| Formula | Space group | System | Method | Average outward movement of the atoms coordinating the defect site [Å] | Maximum host-atom displacement [Å] |
|---|---|---|---|---|---|
| Y2TeSe | R-3m | neutral Te vacancy, 28-atom cell | PBEsol | -0.088 | 0.100 |